{"compound": "Zr2Ni2Sn", "space_group": "P4/mbm", "system": "r2SCAN structure", "method": "LAK + Boltzmann transport with a constant relaxation time", "remark": "the same calculation in r2SCAN missed its lab check on Hall coefficients for a constant mean free path; the mean Hall coefficient's sign depends on the scattering that is assumed; so anisotropic that a polycrystal's value can lie far from the mean", "low-field ordinary Hall constant at 295 K for a field applied along the a direction (positive if hole-like) [×10⁻¹⁰ m³/C]": 1.25, "ordinary Hall coefficient R_0 in the low-field limit (T = 295 K, H ∥ c, negative for electrons) [×10⁻¹⁰ m³/C]": -3.59, "low-field ordinary Hall constant at 295 K, averaged over field directions (positive if hole-like) [×10⁻¹⁰ m³/C]": -0.366}
{"compound": "CsCu4S3", "space_group": "P4/mmm", "system": "r2SCAN structure", "method": "HSE06 + Boltzmann transport with a constant relaxation time", "remark": "the same calculation in r2SCAN missed its lab check on Hall coefficients for a constant mean free path; so anisotropic that a polycrystal's value can lie far from the mean; numerically unsure, as it hardly conducts in one direction", "low-field ordinary Hall constant at 295 K for a field applied along the a direction (positive if hole-like) [×10⁻¹⁰ m³/C]": 0.620, "ordinary Hall coefficient R_0 in the low-field limit (T = 295 K, H ∥ c, negative for electrons) [×10⁻¹⁰ m³/C]": 7.19, "low-field ordinary Hall constant at 295 K, averaged over field directions (positive if hole-like) [×10⁻¹⁰ m³/C]": 2.81}
{"compound": "Ta₆Zn₇", "space_group": "R-3m, No. 166", "system": "relaxed using the r2SCAN functional", "method": "PBEsol + Boltzmann transport with a constant relaxation time", "remark": "the same calculation in r2SCAN missed its lab check on Hall coefficients for a constant mean free path", "low-field ordinary Hall constant at 295 K for a field applied along the a direction (positive if hole-like) [×10⁻¹⁰ m³/C]": 4.65, "ordinary Hall coefficient R_0 in the low-field limit (T = 295 K, H ∥ c, negative for electrons) [×10⁻¹⁰ m³/C]": -17.2, "low-field ordinary Hall constant at 295 K, averaged over field directions (positive if hole-like) [×10⁻¹⁰ m³/C]": -2.62}
{"compound": "Mo₂Ni₆P₃", "space_group": "Pmmn, No. 59", "system": "r2SCAN-relaxed structure, a < c < b", "method": "HSE06 + Boltzmann transport with a constant relaxation time", "remark": "the same calculation in r2SCAN missed its lab check on Hall coefficients for a constant mean free path", "low-field ordinary Hall constant at 295 K for a field applied along the a direction (positive if hole-like) [×10⁻¹⁰ m³/C]": -3.00, "initial slope dρ_H/dB of the ordinary Hall resistivity for B ∥ b at 295 K (negative if electron-like) [×10⁻¹⁰ m³/C]": 5.23, "ordinary Hall coefficient R_0 in the low-field limit (T = 295 K, H ∥ c, negative for electrons) [×10⁻¹⁰ m³/C]": 3.25, "low-field ordinary Hall constant at 295 K, averaged over field directions (positive if hole-like) [×10⁻¹⁰ m³/C]": 1.83}
{"compound": "LuSi", "space_group": "Cmcm", "system": "r2SCAN structure, axes c < a < b", "method": "LAK + Boltzmann transport with a constant mean free path", "remark": "the same calculation in r2SCAN missed its lab check; so anisotropic that a polycrystal's value can lie far from the mean", "low-field ordinary Hall constant at 295 K for a field applied along the a direction (positive if hole-like) [×10⁻¹⁰ m³/C]": 0.243, "initial slope dρ_H/dB of the ordinary Hall resistivity for B ∥ b at 295 K (negative if electron-like) [×10⁻¹⁰ m³/C]": 0.562, "ordinary Hall coefficient R_0 in the low-field limit (T = 295 K, H ∥ c, negative for electrons) [×10⁻¹⁰ m³/C]": 1.01, "low-field ordinary Hall constant at 295 K, averaged over field directions (positive if hole-like) [×10⁻¹⁰ m³/C]": 0.605}
{"compound": "HfPtAl", "space_group": "P-62m", "system": "r2SCAN structure", "method": "PBEsol + Boltzmann transport with a constant mean free path", "remark": "the same calculation in r2SCAN missed its lab check; so anisotropic that a polycrystal's value can lie far from the mean", "low-field ordinary Hall constant at 295 K for a field applied along the a direction (positive if hole-like) [×10⁻¹⁰ m³/C]": 5.02, "ordinary Hall coefficient R_0 in the low-field limit (T = 295 K, H ∥ c, negative for electrons) [×10⁻¹⁰ m³/C]": 4.63, "low-field ordinary Hall constant at 295 K, averaged over field directions (positive if hole-like) [×10⁻¹⁰ m³/C]": 4.89}
{"compound": "Ca₄In₂N", "space_group": "I4₁/amd, No. 141", "system": "relaxed using the r2SCAN functional", "method": "r2SCAN + Boltzmann transport with a constant relaxation time", "remark": "this method missed its lab check on Hall coefficients for a constant mean free path; so anisotropic that a polycrystal's value can lie far from the mean", "low-field ordinary Hall constant at 295 K for a field applied along the a direction (positive if hole-like) [×10⁻¹⁰ m³/C]": 13.1, "ordinary Hall coefficient R_0 in the low-field limit (T = 295 K, H ∥ c, negative for electrons) [×10⁻¹⁰ m³/C]": 3.42, "low-field ordinary Hall constant at 295 K, averaged over field directions (positive if hole-like) [×10⁻¹⁰ m³/C]": 9.84}
{"compound": "MoNiP₂", "space_group": "P6₃/mmc, No. 194", "system": "relaxed using the r2SCAN functional", "method": "r2SCAN + Boltzmann transport with a constant mean free path", "remark": "this method missed its lab check; the mean Hall coefficient's sign depends on the scattering that is assumed; the bands' parts of the mean Hall coefficient nearly cancel, so unequal scattering could change even its sign", "low-field ordinary Hall constant at 295 K for a field applied along the a direction (positive if hole-like) [×10⁻¹⁰ m³/C]": 2.23, "ordinary Hall coefficient R_0 in the low-field limit (T = 295 K, H ∥ c, negative for electrons) [×10⁻¹⁰ m³/C]": -9.69, "low-field ordinary Hall constant at 295 K, averaged over field directions (positive if hole-like) [×10⁻¹⁰ m³/C]": -1.74}
{"compound": "Pt₂B", "space_group": "P6₃/mmc, No. 194", "system": "relaxed using the r2SCAN functional", "method": "r2SCAN+SOC + Boltzmann transport with a constant mean free path", "remark": "the same calculation in r2SCAN missed its lab check; the lattice has imaginary phonons at 295 K in one or more functionals", "low-field ordinary Hall constant at 295 K for a field applied along the a direction (positive if hole-like) [×10⁻¹⁰ m³/C]": 1.79, "ordinary Hall coefficient R_0 in the low-field limit (T = 295 K, H ∥ c, negative for electrons) [×10⁻¹⁰ m³/C]": 0.416, "low-field ordinary Hall constant at 295 K, averaged over field directions (positive if hole-like) [×10⁻¹⁰ m³/C]": 1.33}
{"compound": "TiNiGe", "space_group": "Pnma, No. 62", "system": "DFT-r2SCAN optimised structure, b_0 < a_0 < c_0", "method": "r2SCAN + Boltzmann transport with a constant relaxation time", "remark": "this method missed its lab check on Hall coefficients for a constant mean free path; so anisotropic that a polycrystal's value can lie far from the mean", "low-field ordinary Hall constant at 295 K for a field applied along the a direction (positive if hole-like) [×10⁻¹⁰ m³/C]": -157, "initial slope dρ_H/dB of the ordinary Hall resistivity for B ∥ b at 295 K (negative if electron-like) [×10⁻¹⁰ m³/C]": 49.1, "ordinary Hall coefficient R_0 in the low-field limit (T = 295 K, H ∥ c, negative for electrons) [×10⁻¹⁰ m³/C]": 52.9, "low-field ordinary Hall constant at 295 K, averaged over field directions (positive if hole-like) [×10⁻¹⁰ m³/C]": -18.3}
{"compound": "Y₅Ni₂Bi", "space_group": "I4/mcm, No. 140", "system": "relaxed using the r2SCAN functional", "method": "HSE06 + Boltzmann transport with a constant mean free path", "remark": "the same calculation in r2SCAN missed its lab check", "low-field ordinary Hall constant at 295 K for a field applied along the a direction (positive if hole-like) [×10⁻¹⁰ m³/C]": 2.21, "ordinary Hall coefficient R_0 in the low-field limit (T = 295 K, H ∥ c, negative for electrons) [×10⁻¹⁰ m³/C]": -6.24, "low-field ordinary Hall constant at 295 K, averaged over field directions (positive if hole-like) [×10⁻¹⁰ m³/C]": -0.605}
{"compound": "YPdZn", "space_group": "Pnma", "system": "r2SCAN structure, axes b < a < c", "method": "PBEsol + Boltzmann transport with a constant relaxation time", "remark": "the same calculation in r2SCAN missed its lab check on Hall coefficients for a constant mean free path; so anisotropic that a polycrystal's value can lie far from the mean", "low-field ordinary Hall constant at 295 K for a field applied along the a direction (positive if hole-like) [×10⁻¹⁰ m³/C]": 2.06, "initial slope dρ_H/dB of the ordinary Hall resistivity for B ∥ b at 295 K (negative if electron-like) [×10⁻¹⁰ m³/C]": 4.35, "ordinary Hall coefficient R_0 in the low-field limit (T = 295 K, H ∥ c, negative for electrons) [×10⁻¹⁰ m³/C]": 1.64, "low-field ordinary Hall constant at 295 K, averaged over field directions (positive if hole-like) [×10⁻¹⁰ m³/C]": 2.68}
{"compound": "Sc3GaC", "space_group": "Pm-3m", "method": "r2SCAN + Boltzmann transport with electron-phonon scattering", "remark": "this method missed its lab check on Hall coefficients for a constant mean free path; its Fermi surface is small, so slight doping could change this greatly", "ordinary R_H (295 K, B → 0) [×10⁻¹⁰ m³/C]": -107, "295 K carrier Hall mobility (phonon scattering only) [cm²/Vs]": 260}
{"compound": "LiCu₂Sn", "space_group": "P6₃/mmc, No. 194", "system": "relaxed using the r2SCAN functional", "method": "LAK + Boltzmann transport with a constant relaxation time", "remark": "the same calculation in r2SCAN missed its lab check on Hall coefficients for a constant mean free path", "low-field ordinary Hall constant at 295 K for a field applied along the a direction (positive if hole-like) [×10⁻¹⁰ m³/C]": 1.56, "ordinary Hall coefficient R_0 in the low-field limit (T = 295 K, H ∥ c, negative for electrons) [×10⁻¹⁰ m³/C]": 4.36, "low-field ordinary Hall constant at 295 K, averaged over field directions (positive if hole-like) [×10⁻¹⁰ m³/C]": 2.49}
{"compound": "CsCl-type CaHg", "system": "relaxed using the r2SCAN functional", "method": "HSE06 + Boltzmann transport with a constant mean free path", "remark": "the same calculation in r2SCAN missed its lab check; the mean Hall coefficient's sign depends on the scattering that is assumed", "ordinary R_H (295 K, B → 0) [×10⁻¹⁰ m³/C]": 0.323}
{"compound": "LuOs₂Si₂", "space_group": "I4/mmm, No. 139", "system": "relaxed using the r2SCAN functional", "method": "r2SCAN + Boltzmann transport with a constant mean free path", "remark": "this method missed its lab check", "low-field ordinary Hall constant at 295 K for a field applied along the a direction (positive if hole-like) [×10⁻¹⁰ m³/C]": 1.71, "ordinary Hall coefficient R_0 in the low-field limit (T = 295 K, H ∥ c, negative for electrons) [×10⁻¹⁰ m³/C]": 2.54, "low-field ordinary Hall constant at 295 K, averaged over field directions (positive if hole-like) [×10⁻¹⁰ m³/C]": 1.99}
{"compound": "Ba₃Al₂Sn₂", "space_group": "Immm, No. 71", "system": "r2SCAN-relaxed structure, a < b < c", "method": "HSE06 + Boltzmann transport with a constant mean free path", "remark": "the same calculation in r2SCAN missed its lab check; the mean Hall coefficient's sign depends on the scattering that is assumed; so anisotropic that a polycrystal's value can lie far from the mean", "low-field ordinary Hall constant at 295 K for a field applied along the a direction (positive if hole-like) [×10⁻¹⁰ m³/C]": 9.72, "initial slope dρ_H/dB of the ordinary Hall resistivity for B ∥ b at 295 K (negative if electron-like) [×10⁻¹⁰ m³/C]": -36.9, "ordinary Hall coefficient R_0 in the low-field limit (T = 295 K, H ∥ c, negative for electrons) [×10⁻¹⁰ m³/C]": -4.14, "low-field ordinary Hall constant at 295 K, averaged over field directions (positive if hole-like) [×10⁻¹⁰ m³/C]": -10.4}
{"compound": "CaAu₄Cd₂", "space_group": "I4/mmm, No. 139", "system": "relaxed using the r2SCAN functional", "method": "LAK + Boltzmann transport with a constant relaxation time", "remark": "the same calculation in r2SCAN missed its lab check on Hall coefficients for a constant mean free path; a component's sign depends on the scattering that is assumed", "low-field ordinary Hall constant at 295 K for a field applied along the a direction (positive if hole-like) [×10⁻¹⁰ m³/C]": 2.11, "ordinary Hall coefficient R_0 in the low-field limit (T = 295 K, H ∥ c, negative for electrons) [×10⁻¹⁰ m³/C]": 4.39, "low-field ordinary Hall constant at 295 K, averaged over field directions (positive if hole-like) [×10⁻¹⁰ m³/C]": 2.87}
{"compound": "PdSn₄", "space_group": "Ccce, No. 68", "system": "DFT-r2SCAN optimised structure, c_0 < a_0 < b_0", "method": "r2SCAN + Boltzmann transport with a constant relaxation time", "remark": "this method missed its lab check on Hall coefficients for a constant mean free path; the mean Hall coefficient's sign depends on the scattering that is assumed", "low-field ordinary Hall constant at 295 K for a field applied along the a direction (positive if hole-like) [×10⁻¹⁰ m³/C]": 1.35, "initial slope dρ_H/dB of the ordinary Hall resistivity for B ∥ b at 295 K (negative if electron-like) [×10⁻¹⁰ m³/C]": 1.32, "ordinary Hall coefficient R_0 in the low-field limit (T = 295 K, H ∥ c, negative for electrons) [×10⁻¹⁰ m³/C]": 1.99, "low-field ordinary Hall constant at 295 K, averaged over field directions (positive if hole-like) [×10⁻¹⁰ m³/C]": 1.55}
{"compound": "LuNi₄As₂", "space_group": "P4₂/mnm, No. 136", "system": "relaxed using the r2SCAN functional", "method": "PBEsol + Boltzmann transport with a constant relaxation time", "remark": "the same calculation in r2SCAN missed its lab check on Hall coefficients for a constant mean free path; the mean Hall coefficient's sign depends on the scattering that is assumed; so anisotropic that a polycrystal's value can lie far from the mean", "low-field ordinary Hall constant at 295 K for a field applied along the a direction (positive if hole-like) [×10⁻¹⁰ m³/C]": 1.24, "ordinary Hall coefficient R_0 in the low-field limit (T = 295 K, H ∥ c, negative for electrons) [×10⁻¹⁰ m³/C]": 6.71, "low-field ordinary Hall constant at 295 K, averaged over field directions (positive if hole-like) [×10⁻¹⁰ m³/C]": 3.06}
{"compound": "TiP-type ZrAs", "space_group": "P63/mmc", "system": "r2SCAN structure", "method": "r2SCAN+SOC + Boltzmann transport with a constant relaxation time", "remark": "the same calculation in r2SCAN missed its lab check on Hall coefficients for a constant mean free path", "low-field ordinary Hall constant at 295 K for a field applied along the a direction (positive if hole-like) [×10⁻¹⁰ m³/C]": -17.3, "ordinary Hall coefficient R_0 in the low-field limit (T = 295 K, H ∥ c, negative for electrons) [×10⁻¹⁰ m³/C]": -5.58, "low-field ordinary Hall constant at 295 K, averaged over field directions (positive if hole-like) [×10⁻¹⁰ m³/C]": -13.4}
{"compound": "B2 YTl", "system": "relaxed using the r2SCAN functional", "method": "HSE06 + Boltzmann transport with a constant mean free path", "remark": "the same calculation in r2SCAN missed its lab check", "ordinary R_H (295 K, B → 0) [×10⁻¹⁰ m³/C]": -2.01}
{"compound": "Hg₃NbF₆", "space_group": "P-31m, No. 162", "system": "relaxed using the r2SCAN functional", "method": "HSE06 + Boltzmann transport with a constant relaxation time", "remark": "the same calculation in r2SCAN missed its lab check on Hall coefficients for a constant mean free path; without dispersion, so weakly bound layers or chains may lie too far apart; the mean Hall coefficient's sign depends on the scattering that is assumed; may not be converged; so anisotropic that a polycrystal's value can lie far from the mean; numerically unsure, as it hardly conducts in one direction", "low-field ordinary Hall constant at 295 K for a field applied along the a direction (positive if hole-like) [×10⁻¹⁰ m³/C]": 7.12, "ordinary Hall coefficient R_0 in the low-field limit (T = 295 K, H ∥ c, negative for electrons) [×10⁻¹⁰ m³/C]": -2.08, "low-field ordinary Hall constant at 295 K, averaged over field directions (positive if hole-like) [×10⁻¹⁰ m³/C]": 4.05}
{"compound": "Pd₂As", "space_group": "Cmc2₁, No. 36", "system": "r2SCAN-relaxed structure, a < c < b", "method": "r2SCAN+SOC + Boltzmann transport with a constant mean free path", "remark": "the same calculation in r2SCAN missed its lab check", "low-field ordinary Hall constant at 295 K for a field applied along the a direction (positive if hole-like) [×10⁻¹⁰ m³/C]": -10.5, "initial slope dρ_H/dB of the ordinary Hall resistivity for B ∥ b at 295 K (negative if electron-like) [×10⁻¹⁰ m³/C]": 1.15, "ordinary Hall coefficient R_0 in the low-field limit (T = 295 K, H ∥ c, negative for electrons) [×10⁻¹⁰ m³/C]": 3.33, "low-field ordinary Hall constant at 295 K, averaged over field directions (positive if hole-like) [×10⁻¹⁰ m³/C]": -2.02}